gaseous AsMe2(NCO)⁻, doublet, in loosely held pieces, anion of: (isocyanato)dimethylarsine by ωB97X-D3(BJ) → shortest As–C distance 1.961 Å, As–N separation 2.935 Å
gaseous As(CF3)3⁻, doublet, anion of: tris(trifluoromethyl)arsine by ωB97X-D3(BJ) → shortest distance from the central arsenic atom to a ligand carbon atom 2.012 Å, longest As(center)–C(ligand) distance 2.173 Å, minimum C-As-C angle 88 °, maximum C–As–C valence angle 144 °
gaseous AsMe2(iBu) by PBE0-D3(BJ) → shortest centre–ligand As–C bond length 1.964 Å, d_max(As-C), center to ligand 1.974 Å, partial charge on the central As from IAO population analysis 0.54 e, atoms-in-molecules (AIM) charge of the central As atom 0.89 e